Calculated properties

- Cu2CrSe4 (Ama2): rev-vdW-DF2 density 5.507 g/cm³, mean distance to the nearest neighbour 2.322 Å, lattice constant a 7.405 Å, lattice constant b 7.588 Å, lattice constant c 10.62 Å
- Pb₄CGe₃ (P3m1): r2SCAN density 7.954 g/cm³, mean distance to the nearest neighbour 2.504 Å, lattice constant a 3.837 Å, lattice constant c 17.33 Å, mean distance from the Pb site to its first shell of neighbours 2.883 Å
- Al₂Ga₂N₂PAs (Amm2), Amm2 order with 67% unlike pairs: r2SCAN density 4.360 g/cm³, mean distance to the nearest neighbour 2.079 Å
- ZrSi₄C₄Sn (Cm): PBEsol density 4.497 g/cm³, mean distance to the nearest neighbour 1.940 Å, lattice constant a 10.22 Å, lattice constant b 3.151 Å, lattice constant c 8.497 Å, β of the conventional cell 91.81 °
- CoZn (Pmmn): PBEsol density 8.834 g/cm³, mean distance to the nearest neighbour 2.460 Å, lattice constant a 2.600 Å, mean distance from the Co site to its 12 nearest neighbours 2.525 Å
- ScMo2AlIn3 (Cmmm), Cmmm order with 25% unlike pairs: r2SCAN density 7.548 g/cm³, mean distance to the nearest neighbour 2.786 Å, lattice constant a 5.525 Å, lattice constant b 9.963 Å, lattice constant c 9.724 Å
- MgCd₂P₂ (P3̄m1): PBEsol density 5.136 g/cm³, mean distance to the nearest neighbour 2.640 Å, lattice constant a 4.157 Å, lattice constant c 6.720 Å, mean distance from the Mg site to its 6 nearest neighbours 2.807 Å
- Lu₃CuSnSe₇ (P6₃): r2SCAN density 7.364 g/cm³, mean distance to the nearest neighbour 2.534 Å, lattice constant a 10.04 Å, lattice constant c 6.506 Å, mean distance from the Lu site to its 9 nearest neighbours 3.093 Å